Relaxed structures from a DFT study of atomic H adsorbed on Rh(211) precovered with 11.2 H per nm²

They can include metastable forms and reference structures, such as a clean host or a free molecule. Learned potentials proposed many of the starting structures, and made any amorphous part.

A slab (H12Rh72), relaxed in rev-vdW-DF2 with the first 36 atoms held:
84
Lattice="10.4379 0 0 -2.0876 10.227 0 0 0 22.5" pbc="T T F"
Rh 9.394 0.852 6
Rh 7.307 2.557 6
Rh 5.219 4.261 6
Rh 3.131 5.966 6
Rh 1.044 7.67 6
Rh -1.044 9.375 6
Rh 3.479 0 6.778
Rh 1.392 1.704 6.778
Rh -0.696 3.409 6.778
Rh 7.654 5.114 6.778
Rh 5.567 6.818 6.778
Rh 3.479 8.523 6.778
Rh 5.915 0.852 7.556
Rh 3.827 2.557 7.556
Rh 1.74 4.261 7.556
Rh -0.348 5.966 7.556
Rh 8.002 7.67 7.556
Rh 5.915 9.375 7.556
Rh 0 0 8.334
Rh 8.35 1.704 8.334
Rh 6.263 3.409 8.334
Rh 4.175 5.114 8.334
Rh 2.088 6.818 8.334
Rh 0 8.523 8.334
Rh 2.436 0.852 9.112
Rh 0.348 2.557 9.112
Rh 8.698 4.261 9.112
Rh 6.611 5.966 9.112
Rh 4.523 7.67 9.112
Rh 2.436 9.375 9.112
Rh 6.959 0 9.89
Rh 4.871 1.704 9.89
Rh 2.783 3.409 9.89
Rh 0.696 5.114 9.89
Rh -1.392 6.818 9.89
Rh 6.959 8.523 9.89
Rh 9.387 0.843 10.648
Rh 7.296 2.546 10.648
Rh 5.211 4.249 10.648
Rh 3.124 5.957 10.648
Rh 1.033 7.66 10.648
Rh -1.052 9.362 10.648
Rh 1.376 1.683 11.419
Rh 9.724 3.389 11.419
Rh 7.641 5.096 11.405
Rh 5.551 6.796 11.419
Rh 3.461 8.502 11.419
Rh 1.378 10.21 11.405
Rh 5.916 0.854 12.187
Rh 3.828 2.558 12.187
Rh 1.743 4.266 12.186
Rh -0.347 5.967 12.187
Rh 8.004 7.672 12.187
Rh 5.919 9.38 12.186
Rh 8.325 1.686 13.036
Rh 6.256 3.401 13.007
Rh 4.162 5.085 13.036
Rh 2.062 6.8 13.036
Rh -0.007 8.514 13.007
Rh 8.338 10.198 13.036
Rh 2.421 0.827 13.751
Rh 0.346 2.555 13.776
Rh 8.676 4.242 13.751
Rh 6.596 5.941 13.751
Rh 4.522 7.668 13.776
Rh 2.414 9.356 13.751
H 0.709 0.869 14.457
Rh 4.873 1.707 14.471
H 9.06 2.572 14.457
Rh 2.765 3.396 14.469
Rh 0.686 5.093 14.469
H 4.884 5.982 14.457
Rh -1.39 6.82 14.471
H 2.798 7.685 14.457
Rh 6.941 8.509 14.469
Rh 4.862 10.207 14.469
H 3.723 0.3 14.956
H 7.898 5.413 14.955
H 6.247 1.249 15.473
H 4.15 2.962 15.472
H 2.033 4.62 15.502
H -0.016 6.363 15.473
H 8.326 8.076 15.472
H 6.207 9.733 15.502

A slab (H13Rh72), relaxed in rev-vdW-DF2 with the first 36 atoms held:
85
Lattice="10.4379 0 0 -2.0876 10.227 0 0 0 22.5" pbc="T T F"
Rh 9.394 0.852 6
Rh 7.307 2.557 6
Rh 5.219 4.261 6
Rh 3.131 5.966 6
Rh 1.044 7.67 6
Rh -1.044 9.375 6
Rh 3.479 0 6.778
Rh 1.392 1.704 6.778
Rh -0.696 3.409 6.778
Rh 7.654 5.114 6.778
Rh 5.567 6.818 6.778
Rh 3.479 8.523 6.778
Rh 5.915 0.852 7.556
Rh 3.827 2.557 7.556
Rh 1.74 4.261 7.556
Rh -0.348 5.966 7.556
Rh 8.002 7.67 7.556
Rh 5.915 9.375 7.556
Rh 0 0 8.334
Rh 8.35 1.704 8.334
Rh 6.263 3.409 8.334
Rh 4.175 5.114 8.334
Rh 2.088 6.818 8.334
Rh 0 8.523 8.334
Rh 2.436 0.852 9.112
Rh 0.348 2.557 9.112
Rh 8.698 4.261 9.112
Rh 6.611 5.966 9.112
Rh 4.523 7.67 9.112
Rh 2.436 9.375 9.112
Rh 6.959 0 9.89
Rh 4.871 1.704 9.89
Rh 2.783 3.409 9.89
Rh 0.696 5.114 9.89
Rh -1.392 6.818 9.89
Rh 6.959 8.523 9.89
Rh 9.383 0.841 10.65
Rh 5.213 4.253 10.648
Rh 1.037 7.659 10.647
Rh 7.296 2.545 10.652
Rh 3.122 5.953 10.651
Rh -1.054 9.366 10.655
Rh 1.377 1.686 11.422
Rh 9.731 3.39 11.411
Rh 7.642 5.096 11.412
Rh 5.552 6.803 11.412
Rh 3.464 8.506 11.414
Rh 1.371 10.206 11.427
Rh 5.915 0.852 12.192
Rh 3.83 2.558 12.191
Rh 1.74 4.259 12.189
Rh -0.347 5.968 12.187
Rh 7.997 7.664 12.191
Rh 5.916 9.375 12.192
Rh 8.352 1.698 13.014
Rh 6.246 3.388 13.038
Rh 4.161 5.112 13.008
Rh 2.086 6.811 13.019
Rh 0.005 8.483 13.032
Rh 8.312 10.226 13.035
Rh 8.68 4.248 13.75
Rh 6.593 5.935 13.745
Rh 4.49 7.623 13.743
Rh 2.423 0.841 13.782
Rh 0.309 2.534 13.751
Rh 2.421 9.334 13.751
H -0.791 9.694 14.194
Rh 6.977 0.012 14.475
Rh 4.885 1.713 14.482
Rh 2.799 3.44 14.474
H 6.957 4.242 14.466
Rh 0.698 5.137 14.471
Rh 9.036 6.8 14.47
Rh 6.956 8.503 14.481
H 3.717 0.278 14.929
H 1.625 2.007 14.926
H -0.474 3.698 14.933
H 5.794 7.088 14.933
H 3.714 8.793 14.917
H 6.329 1.342 15.424
H 4.229 3.051 15.422
H 2.155 4.785 15.406
H 6.308 9.842 15.434
H 0.005 6.423 15.455
H 8.295 8.011 15.509

A slab (H13Rh72), relaxed in rev-vdW-DF2 with the first 36 atoms held:
85
Lattice="10.4379 0 0 -2.0876 10.227 0 0 0 22.5" pbc="T T F"
Rh 9.394 0.852 6
Rh 7.307 2.557 6
Rh 5.219 4.261 6
Rh 3.131 5.966 6
Rh 1.044 7.67 6
Rh -1.044 9.375 6
Rh 3.479 0 6.778
Rh 1.392 1.704 6.778
Rh -0.696 3.409 6.778
Rh 7.654 5.114 6.778
Rh 5.567 6.818 6.778
Rh 3.479 8.523 6.778
Rh 5.915 0.852 7.556
Rh 3.827 2.557 7.556
Rh 1.74 4.261 7.556
Rh -0.348 5.966 7.556
Rh 8.002 7.67 7.556
Rh 5.915 9.375 7.556
Rh 0 0 8.334
Rh 8.35 1.704 8.334
Rh 6.263 3.409 8.334
Rh 4.175 5.114 8.334
Rh 2.088 6.818 8.334
Rh 0 8.523 8.334
Rh 2.436 0.852 9.112
Rh 0.348 2.557 9.112
Rh 8.698 4.261 9.112
Rh 6.611 5.966 9.112
Rh 4.523 7.67 9.112
Rh 2.436 9.375 9.112
Rh 6.959 0 9.89
Rh 4.871 1.704 9.89
Rh 2.783 3.409 9.89
Rh 0.696 5.114 9.89
Rh -1.392 6.818 9.89
Rh 6.959 8.523 9.89
Rh 9.379 0.834 10.645
Rh 7.294 2.543 10.646
Rh 5.209 4.247 10.647
Rh 3.115 5.95 10.647
Rh 1.035 7.659 10.644
Rh -1.055 9.359 10.649
Rh 1.374 1.683 11.407
Rh 9.73 3.388 11.405
Rh 7.635 5.093 11.414
Rh 5.549 6.8 11.415
Rh 3.463 8.497 11.416
Rh 1.375 10.207 11.418
Rh 5.916 0.854 12.198
Rh 3.824 2.561 12.195
Rh 1.743 4.258 12.197
Rh -0.343 5.969 12.177
Rh 8.002 7.671 12.2
Rh 5.914 9.373 12.194
Rh 0.004 0.02 13.02
Rh 8.366 1.716 13.02
Rh 6.25 3.384 13.043
Rh 4.177 5.126 13.008
Rh 2.082 6.811 13.004
Rh -0.017 8.492 13.037
Rh 2.425 0.834 13.746
Rh 0.321 2.562 13.718
Rh 8.719 4.252 13.731
Rh 6.608 5.938 13.75
Rh 4.501 7.645 13.738
Rh 2.409 9.358 13.749
Rh 6.95 0.013 14.496
Rh 4.845 1.684 14.473
Rh 2.786 3.423 14.537
H 6.988 4.251 14.451
Rh 0.665 5.105 14.467
Rh 9.049 6.777 14.469
Rh 6.976 8.513 14.497
H 0.687 9.365 14.463
H 8.119 1.286 14.697
H 3.851 4.777 14.695
H 7.989 9.909 14.697
H 1.661 2.047 14.943
H 5.829 7.144 14.939
H 3.745 8.832 14.938
H -0.08 6.292 15.537
H 6.101 1.116 15.56
H 4.037 2.781 15.587
H 1.881 4.487 15.589
H 8.227 7.895 15.551

A slab (H13Rh72), relaxed in rev-vdW-DF2 with the first 36 atoms held:
85
Lattice="10.4379 0 0 -2.0876 10.227 0 0 0 22.5" pbc="T T F"
Rh 9.394 0.852 6
Rh 7.307 2.557 6
Rh 5.219 4.261 6
Rh 3.131 5.966 6
Rh 1.044 7.67 6
Rh -1.044 9.375 6
Rh 3.479 0 6.778
Rh 1.392 1.704 6.778
Rh -0.696 3.409 6.778
Rh 7.654 5.114 6.778
Rh 5.567 6.818 6.778
Rh 3.479 8.523 6.778
Rh 5.915 0.852 7.556
Rh 3.827 2.557 7.556
Rh 1.74 4.261 7.556
Rh -0.348 5.966 7.556
Rh 8.002 7.67 7.556
Rh 5.915 9.375 7.556
Rh 0 0 8.334
Rh 8.35 1.704 8.334
Rh 6.263 3.409 8.334
Rh 4.175 5.114 8.334
Rh 2.088 6.818 8.334
Rh 0 8.523 8.334
Rh 2.436 0.852 9.112
Rh 0.348 2.557 9.112
Rh 8.698 4.261 9.112
Rh 6.611 5.966 9.112
Rh 4.523 7.67 9.112
Rh 2.436 9.375 9.112
Rh 6.959 0 9.89
Rh 4.871 1.704 9.89
Rh 2.783 3.409 9.89
Rh 0.696 5.114 9.89
Rh -1.392 6.818 9.89
Rh 6.959 8.523 9.89
Rh 9.386 0.841 10.643
Rh 7.297 2.546 10.646
Rh 3.125 5.957 10.642
Rh 1.034 7.656 10.648
Rh -1.055 9.366 10.643
Rh 5.211 4.249 10.651
Rh 1.38 1.687 11.409
Rh 9.724 3.391 11.415
Rh 7.636 5.098 11.414
Rh 5.553 6.792 11.424
Rh 3.461 8.498 11.416
Rh 1.376 10.206 11.411
Rh 5.914 0.857 12.187
Rh 3.823 2.55 12.187
Rh 1.746 4.264 12.18
Rh -0.347 5.969 12.198
Rh 8.004 7.673 12.189
Rh 5.916 9.38 12.185
Rh 8.333 1.687 13.026
Rh 6.263 3.381 13.023
Rh 4.142 5.106 13.019
Rh 2.08 6.8 13.045
Rh 0 8.53 13.009
Rh 8.335 10.208 13.03
Rh 2.418 0.835 13.75
Rh 8.698 4.23 13.748
Rh 0.35 2.55 13.773
Rh 6.6 5.949 13.778
Rh 4.508 7.678 13.762
Rh 2.427 9.361 13.753
H 5.478 4.565 14.191
Rh 6.948 0.003 14.469
H 0.693 0.861 14.457
Rh 4.862 1.698 14.481
H 9.064 2.564 14.459
Rh 2.761 3.396 14.468
Rh 0.704 5.078 14.468
Rh -1.377 6.81 14.493
H 2.793 7.667 14.472
Rh 6.943 8.543 14.457
H -0.434 8.249 14.69
H 5.818 7.103 14.949
H 3.732 0.302 14.959
H 7.931 5.432 14.954
H 6.251 1.26 15.479
H 4.082 2.889 15.516
H 2.037 4.61 15.517
H -0.096 6.237 15.532
H 6.25 9.827 15.454

A slab (H13Rh72), relaxed in rev-vdW-DF2 with the first 36 atoms held:
85
Lattice="10.4379 0 0 -2.0876 10.227 0 0 0 22.5" pbc="T T F"
Rh 9.394 0.852 6
Rh 7.307 2.557 6
Rh 5.219 4.261 6
Rh 3.131 5.966 6
Rh 1.044 7.67 6
Rh -1.044 9.375 6
Rh 3.479 0 6.778
Rh 1.392 1.704 6.778
Rh -0.696 3.409 6.778
Rh 7.654 5.114 6.778
Rh 5.567 6.818 6.778
Rh 3.479 8.523 6.778
Rh 5.915 0.852 7.556
Rh 3.827 2.557 7.556
Rh 1.74 4.261 7.556
Rh -0.348 5.966 7.556
Rh 8.002 7.67 7.556
Rh 5.915 9.375 7.556
Rh 0 0 8.334
Rh 8.35 1.704 8.334
Rh 6.263 3.409 8.334
Rh 4.175 5.114 8.334
Rh 2.088 6.818 8.334
Rh 0 8.523 8.334
Rh 2.436 0.852 9.112
Rh 0.348 2.557 9.112
Rh 8.698 4.261 9.112
Rh 6.611 5.966 9.112
Rh 4.523 7.67 9.112
Rh 2.436 9.375 9.112
Rh 6.959 0 9.89
Rh 4.871 1.704 9.89
Rh 2.783 3.409 9.89
Rh 0.696 5.114 9.89
Rh -1.392 6.818 9.89
Rh 6.959 8.523 9.89
Rh 9.383 0.838 10.643
Rh 7.295 2.543 10.643
Rh 5.207 4.246 10.639
Rh 3.121 5.953 10.638
Rh 1.033 7.658 10.638
Rh -1.056 9.36 10.639
Rh 1.378 1.689 11.407
Rh 9.727 3.391 11.418
Rh 7.642 5.097 11.407
Rh 5.554 6.802 11.405
Rh 3.466 8.506 11.406
Rh 1.378 10.211 11.405
Rh 5.915 0.851 12.188
Rh 3.828 2.554 12.182
Rh 1.74 4.261 12.183
Rh -0.348 5.966 12.182
Rh 8 7.671 12.182
Rh 5.914 9.375 12.188
Rh 8.334 1.685 13.008
Rh 6.258 3.422 12.988
Rh 4.182 5.121 12.99
Rh 2.094 6.826 12.992
Rh 0.007 8.531 12.99
Rh -2.074 10.225 12.988
Rh 2.402 0.812 13.707
Rh 0.341 2.511 13.747
Rh 8.655 4.246 13.747
Rh 6.578 5.925 13.707
Rh 4.486 7.623 13.706
Rh 2.396 9.329 13.706
H 9.066 2.581 14.424
Rh 4.888 1.716 14.522
Rh 2.813 3.431 14.519
Rh 0.727 5.152 14.519
Rh -1.376 6.851 14.519
Rh 6.966 8.542 14.522
Rh 4.867 10.222 14.53
H 4.539 3.398 14.944
H 2.456 5.124 14.914
H 0.354 6.84 14.914
H 8.685 8.536 14.944
H 5.211 0.005 15.123
H 6.559 1.632 15.068
H 3.146 1.731 15.122
H 1.091 3.446 15.137
H -1.018 5.168 15.137
H 7.329 6.838 15.122
H 5.225 8.515 15.123
H 6.55 10.162 15.068

A slab (H13Rh72), relaxed in rev-vdW-DF2 with the first 36 atoms held:
85
Lattice="10.4379 0 0 -2.0876 10.227 0 0 0 22.5" pbc="T T F"
Rh 9.394 0.852 6
Rh 7.307 2.557 6
Rh 5.219 4.261 6
Rh 3.131 5.966 6
Rh 1.044 7.67 6
Rh -1.044 9.375 6
Rh 3.479 0 6.778
Rh 1.392 1.704 6.778
Rh -0.696 3.409 6.778
Rh 7.654 5.114 6.778
Rh 5.567 6.818 6.778
Rh 3.479 8.523 6.778
Rh 5.915 0.852 7.556
Rh 3.827 2.557 7.556
Rh 1.74 4.261 7.556
Rh -0.348 5.966 7.556
Rh 8.002 7.67 7.556
Rh 5.915 9.375 7.556
Rh 0 0 8.334
Rh 8.35 1.704 8.334
Rh 6.263 3.409 8.334
Rh 4.175 5.114 8.334
Rh 2.088 6.818 8.334
Rh 0 8.523 8.334
Rh 2.436 0.852 9.112
Rh 0.348 2.557 9.112
Rh 8.698 4.261 9.112
Rh 6.611 5.966 9.112
Rh 4.523 7.67 9.112
Rh 2.436 9.375 9.112
Rh 6.959 0 9.89
Rh 4.871 1.704 9.89
Rh 2.783 3.409 9.89
Rh 0.696 5.114 9.89
Rh -1.392 6.818 9.89
Rh 6.959 8.523 9.89
Rh 1.032 7.659 10.648
Rh -1.054 9.366 10.647
Rh 9.383 0.839 10.652
Rh 7.296 2.544 10.655
Rh 5.209 4.248 10.653
Rh 3.123 5.948 10.651
Rh 1.377 1.691 11.418
Rh 9.73 3.392 11.41
Rh 7.643 5.097 11.415
Rh 5.552 6.801 11.411
Rh 3.464 8.5 11.42
Rh 1.374 10.204 11.418
Rh 5.913 0.852 12.193
Rh 3.828 2.556 12.194
Rh 1.739 4.262 12.204
Rh -0.346 5.962 12.199
Rh 8.002 7.672 12.184
Rh 5.912 9.375 12.19
Rh 8.355 1.694 13.014
Rh 6.242 3.388 13.042
Rh 4.165 5.11 13.016
Rh 2.093 6.826 13.014
Rh -0.013 8.516 13.016
Rh 8.345 10.215 13.016
Rh 2.401 0.808 13.743
Rh 0.309 2.514 13.738
Rh 8.677 4.245 13.741
Rh 4.505 7.637 13.748
Rh 2.411 9.347 13.748
Rh 6.603 5.948 13.75
Rh 6.979 0.02 14.475
Rh 4.872 1.706 14.484
Rh 2.794 3.403 14.479
H 6.946 4.255 14.465
Rh 0.699 5.134 14.54
Rh 9.035 6.827 14.466
Rh 6.977 8.53 14.471
H 1.774 6.474 14.701
H 3.691 0.26 14.919
H 1.61 1.973 14.906
H -0.436 3.733 14.939
H 5.797 7.094 14.929
H 3.719 8.81 14.912
H 6.307 1.334 15.433
H 6.328 9.873 15.416
H 4.204 3.017 15.454
H 8.376 8.118 15.46
H 2.003 4.545 15.555
H -0.175 6.233 15.583
